{"compound": "tetragonal CaAuF₄", "space_group": "#140", "method": "r²SCAN", "nearest neighbours (Au–F) [Å]": 2.12, "nearest neighbours (Ca–F) [Å]": 2.36}
{"compound": "Ti4AgN2", "space_group": "Cmcm", "method": "r²SCAN", "volume [Å³ per atom]": 13}
{"compound": "Tl2Pt(IO3)6", "space_group": "R-3", "method": "r²SCAN", "field gradient Vzz (Tl) [×10²¹ V/m²]": 3.92, "field gradient's asymmetry (Tl)": 0.00, "field gradient Vzz (I) [×10²¹ V/m²]": -54.5, "field gradient's asymmetry (I)": 0.33, "quadrupole coupling size (I) [MHz]": 907, "highest NQR line (I) [MHz]": 267}
{"compound": "hexagonal Y₃CuSnSe₇", "space_group": "#173", "method": "r2SCAN shifted to the HSE06 gap", "refractive index at 589 nm (across c)": 3.21, "refractive index at 589 nm (along c)": 3.14}
{"compound": "hexagonal KGaSi", "space_group": "#187", "method": "r2SCAN shifted to the HSE06 gap", "refractive index at long wavelengths": 3.64, "electronic permittivity": 13.2, "refractive index at 589 nm": 2.96, "birefringence at long wavelengths": 1.865, "birefringence at 589 nm": 0.825, "onset of direct absorption at 1 per μm [eV]": 0.96}
{"compound": "monoclinic Cs₂Tl₂TeSe₂", "space_group": "#12", "method": "r2SCAN+rVV10", "volume [Å³ per atom]": 41}
{"compound": "tetragonal V₈Ga", "space_group": "#139", "method": "r²SCAN", "magnetic moment [μB per atom]": 0.0}
{"compound": "monoclinic lithium tartrate", "space_group": "#14", "method": "r2SCAN+rVV10", "nearest neighbours (H–O) [Å]": 0.97, "nearest neighbours (H–C) [Å]": 1.09, "nearest neighbours (C–O) [Å]": 1.25, "nearest neighbours (Li–O) [Å]": 1.90}
{"compound": "cubic Y₄RhGa₁₂", "space_group": "#229", "method": "r²SCAN", "mean Bader basin volume (Y) [Å³]": 15.4, "mean Bader basin volume (Rh) [Å³]": 20.8, "mean Bader basin volume (Ga) [Å³]": 19.3}
{"compound": "monoclinic HfPoSe₄", "space_group": "#10", "method": "r2SCAN+rVV10", "hole density of states mass [m_e]": 0.75, "effective density of valence states at 300 K [per cm³]": 1.6e+19, "distance to the next valence band [eV]": 0.22}
{"compound": "orthorhombic Ca₄Au₃Al", "space_group": "#25", "method": "r²SCAN", "elastic constant (C11) [GPa]": 52.2, "elastic constant (C12) [GPa]": 40.4, "elastic constant (C13) [GPa]": 33.5, "elastic constant (C22) [GPa]": 72.5, "elastic constant (C23) [GPa]": 42.0, "elastic constant (C33) [GPa]": 73.1}
{"compound": "rhombohedral Mg₂Pt₃Ga₂", "space_group": "#166", "method": "r²SCAN", "interband ε2 (0.5 eV)": 26, "interband ε2 (0.75 eV)": 20, "interband ε2 (1 eV)": 15, "interband ε2 (1.25 eV)": 16, "interband ε2 (1.5 eV)": 34, "interband ε2 (2 eV)": 22}
{"compound": "Mg6NiCoO8", "space_group": "P4/mmm", "method": "r2SCAN+U shifted to the HSE06 gap", "onset of direct absorption at 1 per μm [eV]": 4.68, "theoretical onset above band gap [eV]": 0.23, "onset of direct absorption at 10 per μm [eV]": 5.60, "direct absorption at 589 nm [per μm]": 0.00, "efficiency of an ideal solar cell 0.5 μm thick by direct absorption [%]": 0.0}
{"compound": "alpha-Ce(SO₄)₂·4H₂O", "method": "r2SCAN+rVV10", "elastic constant (C44) [GPa]": 17.0, "elastic constant (C55) [GPa]": 4.7, "elastic constant (C66) [GPa]": 29.9}
{"compound": "Sr2MgPt", "space_group": "Cmcm", "method": "r²SCAN", "absorption of a small sphere in water (400 to 700 nm) [μm²/μm³]": 37, "absorption of a small sphere in water (700 to 1350 nm) [μm²/μm³]": 7.3}
{"compound": "cubic TiMnRuGa", "space_group": "#216", "method": "r²SCAN", "states at the Fermi level per eV per atom of its element (Ti 3d)": 0.53, "states at the Fermi level per eV per atom of its element (Mn 3d)": 0.68, "states at the Fermi level per eV per atom of its element (Ru 4d)": 0.34, "states at the Fermi level per eV per atom of its element (Ga 4s)": 0.014, "states at the Fermi level per eV per atom of its element (Ga 4p)": 0.14}
{"compound": "tetragonal Ca₂NiPt₄Sb₃", "space_group": "#115", "method": "r²SCAN", "log moment slope with log volume": 1.65, "hydrostatic bulk modulus [GPa]": 105}
{"compound": "hexagonal NbRhP", "space_group": "#189", "measured": "NbRhP (C37 (Co2Si type), Pnma): band gap 0 eV (a metal, no gap)", "method": "r²SCAN", "theoretical band gap [eV]": 0.0}
{"compound": "orthorhombic Ga₂ThBr₆", "space_group": "#58", "method": "r2SCAN+rVV10", "field gradient Vzz (Ga) [×10²¹ V/m²]": -0.76, "field gradient's asymmetry (Ga)": 0.45, "quadrupole coupling size (Ga) [MHz]": 3.16, "highest NQR line (Ga) [MHz]": 1.63, "field gradient Vzz (Th) [×10²¹ V/m²]": -8.91, "field gradient's asymmetry (Th)": 0.74}
{"compound": "orthorhombic KLaSiO₄", "space_group": "#62", "method": "r²SCAN", "electrons per atom (filled shells, K 3p)": 5.9, "band centre from the valence band top (filled shells, K 3p) [eV]": -11.41, "electrons per atom (filled shells, La 5d)": 1.1, "band centre from the valence band top (filled shells, La 5d) [eV]": -2.56, "electrons per atom (filled shells, La 4f)": 0.2, "band centre from the valence band top (filled shells, La 4f) [eV]": -1.61}
{"compound": "hexagonal Sc₆PdGe₂", "space_group": "#189", "method": "r²SCAN", "electrons per atom (filled shells, Sc 3d)": 1.8, "band centre from the Fermi level (filled shells, Sc 3d) [eV]": -1.45, "electrons per atom (filled shells, Pd 4d)": 9.2, "band centre from the Fermi level (filled shells, Pd 4d) [eV]": -3.82, "electrons per atom (filled shells, Ge 4s)": 1.5, "band centre from the Fermi level (filled shells, Ge 4s) [eV]": -8.48}
{"compound": "InI2Br", "space_group": "P1", "method": "r2SCAN shifted to the HSE06 gap + SOC", "theoretical onset above band gap [eV]": 0.29, "onset of direct absorption at 10 per μm [eV]": 3.00, "direct absorption at 589 nm [per μm]": 0.00, "efficiency of an ideal solar cell 0.5 μm thick by direct absorption [%]": 9.6}
{"compound": "ZrWO4", "space_group": "I41/amd", "method": "r2SCAN+U", "mean field temperature [K]": 61, "Curie Weiss temperature [K]": 60}
{"compound": "TlMgVCl6", "space_group": "C2/c", "method": "r2SCAN+U+rVV10", "hole mass (along b) [m_e]": 3.9, "hole mass (at 12° from [10−1]) [m_e]": 4.2, "hole mass (at 29° from [101]) [m_e]": 11}
{"compound": "orthorhombic ZrGeTeSe₃", "space_group": "#36", "method": "r2SCAN + SOC", "r2SCAN gap with the coupling [eV]": 0.52}
{"compound": "hexagonal Zr₂Fe₃Al", "space_group": "#194", "method": "r²SCAN", "volume [Å³ per atom]": 15}
{"compound": "orthorhombic ZrMn₄Ge₆", "space_group": "#42", "method": "r²SCAN", "volume [Å³ per atom]": 16}
{"compound": "monoclinic C₂H₁₂B₂N₂", "space_group": "#14", "method": "r2SCAN+rVV10 shifted to the HSE06 gap", "refractive index at 589 nm (along b)": 1.62, "refractive index at 589 nm (perpendicular to the ab plane)": 1.64, "refractive index at 589 nm (along a)": 1.65}
{"compound": "triclinic C₁₁H₁₉Cl₄N₃O₂Sn", "space_group": "#2", "method": "r2SCAN+rVV10", "theoretical band gap [eV]": 3.1}
{"compound": "cubic TaNbMoFe", "space_group": "#216", "method": "r²SCAN", "nearest neighbours (Nb–Fe) [Å]": 2.72, "nearest neighbours (Nb–Mo) [Å]": 2.72, "nearest neighbours (Ta–Mo) [Å]": 2.72}
{"compound": "tetragonal ScGeSbO₆", "space_group": "#102", "method": "r²SCAN", "elastic constant (C11) [GPa]": 285, "elastic constant (C12) [GPa]": 177, "elastic constant (C13) [GPa]": 144, "elastic constant (C33) [GPa]": 462, "elastic constant (C44) [GPa]": 112, "elastic constant (C66) [GPa]": 217}
{"compound": "Sc4PdZn3", "space_group": "P4/mmm", "method": "r²SCAN", "interband ε2 (3 eV)": 10, "interband ε2 (5 eV)": 10}